Simulation summary

We ran rVV10 on GeSnSe2Te in R3m and found that its formation energy per atom is -0.21 eV per atom.
When CuLi2F3 in I4/mmm is calculated with PET-MAD-S 1.6 (machine-learned potential) (remark: doubtful: it relaxed to a cell whose proportions differ from the given one's by over 8%), the formation energy per atom is -2.40 eV per atom.
When KSc3VP4 in P-43m is calculated with PBEsol, the formation energy per atom is -0.72 eV per atom.
When TaNb2WO8 in Cmm2 is calculated with MS2 (remark: doubtful: it includes the strain energy of another functional's geometry), the formation energy per atom is -2.48 eV per atom.
We ran PBEsol on a 2D sheet of ZrSSe and found that its formation energy per atom is -1.45 eV per atom.
We ran TPSS on a sheet of AsSbSeTe2 (remark: doubtful: it includes the strain energy of another functional's geometry) and found that its formation energy per atom is -0.12 eV per atom.
When Ag2VCrO4 in P2/c is calculated with PBE+U, the formation energy per atom is -1.72 eV per atom.
We ran PBE+U on Ca2VNbO6 in P2_1/m and found that its formation energy per atom is -3.16 eV per atom.
We ran MACE-MPA-0 (machine-learned potential) on ZrSi3O8 in Cmmm and found that its formation energy per atom is -2.80 eV per atom.
We ran PBEsol on LiAgS in F-43m and found that its formation energy per atom is -0.69 eV per atom.
When Al4SeS3 in P-3m1 (P-3m1 atomic arrangement with 0% mixed pairs) is calculated with PBE+D3(BJ), the formation energy per atom is -0.86 eV per atom.
We ran PBEsol on InGa3As4 in Amm2 and found that its formation energy per atom is -0.26 eV per atom.
When strontium zirconium trioxide in P4mm is calculated with LDA (remark: doubtful: it includes the strain energy of another functional's geometry), the formation energy per atom is -3.82 eV per atom. Experiment gives SrZrO3 (Pnma) a formation enthalpy of -1767.3 kJ/mol (298 K).
When B6N5P in R32 is calculated with rev-vdW-DF2, the formation energy per atom is -0.88 eV per atom.
When TaNb2WGe4 in R3m is calculated with PBE, the formation energy per atom is 0.19 eV per atom.
We ran PET-MAD-S 1.6 (machine-learned potential) on PtAg3 in Cmmm and found that its formation energy per atom is -0.02 eV per atom.
When B2NP in P3m1 is calculated with PBE+D3 (remark: doubtful: it includes the strain energy of another functional's geometry), the formation energy per atom is 0.01 eV per atom.
We ran r²SCAN on V4C in Pm-3m (remark: doubtful: it includes the strain energy of another functional's geometry) and found that its formation energy per atom is -0.16 eV per atom.
We ran PBEsol on V2Se5 in I4/mmm and found that its formation energy per atom is -0.16 eV per atom.
We ran LDA on TaSbCl in P3m1 (remark: doubtful: it includes the strain energy of another functional's geometry) and found that its formation energy per atom is -0.52 eV per atom.
When Be5Hf in P6/mmm is calculated with RPBE, the formation energy per atom is -0.23 eV per atom.
We ran r²SCAN on antiperovskite Fe3GaC (remark: doubtful: it includes the strain energy of another functional's geometry) and found that its formation energy per atom is 0.10 eV per atom.
When PdPtGe2 in P4mm is calculated with r²SCAN (remark: doubtful: it includes the strain energy of another functional's geometry), the formation energy per atom is -0.37 eV per atom.
When a 2D sheet of MoSnS2Se2 is calculated with PBEsol, the formation energy per atom is -0.37 eV per atom.
We ran PBEsol on VSnS4 in Imma and found that its formation energy per atom is -0.75 eV per atom.
We ran PBE on HfVSiGe in Pmm2 and found that its formation energy per atom is -0.25 eV per atom.
When NbMoS2Se2 in P-6m2 is calculated with r2SCAN+rVV10 (remark: doubtful: it includes the strain energy of another functional's geometry), the formation energy per atom is -0.99 eV per atom.
We ran PBEsol on CdZnTe2 in P63mc (remark: doubtful: it includes the strain energy of another functional's geometry) and found that its formation energy per atom is -0.35 eV per atom.
We ran WC on Ga2AlPAs2 in C2 (remark: doubtful: it includes the strain energy of another functional's geometry) and found that its formation energy per atom is -0.40 eV per atom.
We ran PBEsol on Na2CoGaO4 in P-3m1 (remark: doubtful: it includes the strain energy of another functional's geometry) and found that its formation energy per atom is -1.74 eV per atom.
We ran MACE-MPA-0 (machine-learned potential) on NbZrTa2O8 in P-4m2 and found that its formation energy per atom is -2.77 eV per atom.
We ran PBEsol+D3(BJ) on CsAgH4SO5 in Cm (remark: doubtful: it includes the strain energy of another functional's geometry) and found that its formation energy per atom is -1.21 eV per atom.